An ordered monolayer of the carboxylic acid C9H18O2 (R-COOH → RCOO* + ½ H2, R = octyl) on clean Cu(111) (4.55 molecules per nm², 1 per cell) was studied in r²SCAN+rVV10 on rev-vdW-DF2 geometries (remark: not checked against measurements), where its ΔE_rxn per molecule (vs uncoated surface + gas, negative if favourable) equals -1.42 eV and its work function Φ of the uncoated substrate equals 4.94 eV.